crystal  case  functional  remark  result
HF on α-cristobalite SiO2 (101) with 4.9 OCH3 per square nanometre  undissociated, 0.61 molecules/nm²  RPBE-D3//r2SCAN+rVV10  not checked against measurements  E_slab+ads − E_slab − E_ads,free -0.44 eV
Si2H6 adsorbed on bare α-Al2O3(0001)  coverage 0.73 per nm², intact  HSE06-D3//r2SCAN+rVV10  not checked against measurements; at best metastable, as a reacted form is lower in r2SCAN+rVV10  E_slab+ads − E_slab − E_ads,free -0.98 eV
adsorbed Si2H6 on Ru(0001) with preadsorbed O at 11.8 atoms/nm²  slab area 1.02 × 10⁻¹⁴ cm² per cell  optB88-vdW//rev-vdW-DF2  the same calculation in rev-vdW-DF2 missed its lab check on clean surfaces; it may split as it lands  chemisorption or physisorption energy (negative if bound) -0.63 eV
GaEt3 adsorbed on bare monoclinic HfO2(-111)  undissociated, 0.76 molecules/nm²  r2SCAN+rVV10  not checked against measurements  E_slab+ads − E_slab − E_ads,free -1.91 eV
Si2H6 on Si(100)-(2×1) with each dimer atom capped by a single Cl  undissociated, 0.85 molecules/nm²  ωB97M-V//r2SCAN+rVV10  not checked against measurements; at best metastable, as a reacted form is lower in r2SCAN+rVV10  E_slab+ads − E_slab − E_ads,free -0.27 eV
EtCpH adsorbed on Al-terminated RuAl(100)  EtCpH: 1-ethylcyclopentadiene  r2SCAN+rVV10//rev-vdW-DF2  the same calculation in rev-vdW-DF2 missed its lab check  chemisorption or physisorption energy (negative if bound) -1.37 eV; formation energy (reference species: CH4(g), H2(g)) 6.65 eV
H2O2 on free-standing monolayer MoS2 with 1/16 of the top-layer S atoms removed  undissociated, 0.72 molecules/nm²  rev-vdW-DF2//r2SCAN+rVV10  not checked against measurements; at best metastable, as a reacted form is lower in r2SCAN+rVV10  E_slab+ads − E_slab − E_ads,free -0.25 eV
adsorbed MoCl5 on Mo(110) with preadsorbed Cl at 8.0 atoms/nm²  slab area 1.12 × 10⁻¹⁴ cm² per cell  optB88-vdW//rev-vdW-DF2  the same calculation in rev-vdW-DF2 missed its lab check on clean surfaces; the layer rearranges into a higher form than its reference, and a lower one may exist; an adsorbed state may be short-lived  chemisorption or physisorption energy (negative if bound) -1.20 eV
adsorbed MoCl5 on β-Si3N4(0001) terminated with 6.0 F plus 6.0 NH per nm²  undissociated, 0.67 molecules/nm²  ωB97M-V//r2SCAN+rVV10  not checked against measurements  E_slab+ads − E_slab − E_ads,free -0.72 eV
MoO2Cl2 on the bare In0.5Ga0.5As(110) surface  undissociated, 0.69 molecules/nm²  HSE06-D3//r2SCAN+rVV10  the same calculation in r2SCAN+rVV10 missed its lab check; the alloy is an ordered stand-in  E_slab+ads − E_slab − E_ads,free -1.78 eV
CO2 on hydroxylated rutile SnO2(110) (4.7 terminal OH, 4.7 bridging OH per nm²)  undissociated, 0.78 molecules/nm²  RPBE-D3//r2SCAN+rVV10  not checked against measurements; depends on the slab's thickness  E_slab+ads − E_slab − E_ads,free -0.24 eV
benzene adsorbed on bare Cu(111)  undissociated, 1.14 molecules/nm²  r2SCAN+rVV10  this method missed its lab check  E_slab+ads − E_slab − E_ads,free -0.79 eV
HI adsorbed on the Ir(111)(2×2)-O surface with O in fcc hollows at 1/4 ML  undissociated, 0.98 molecules/nm²  r2SCAN+rVV10  not checked against measurements; at best metastable, as a reacted form is lower in r2SCAN+rVV10  E_slab+ads − E_slab − E_ads,free -1.02 eV
adsorbed W(CO)6 on clean anatase-TiO2(101)  undissociated, 0.86 molecules/nm²  RPBE-D3//r2SCAN+rVV10  not checked against measurements  E_slab+ads − E_slab − E_ads,free -0.56 eV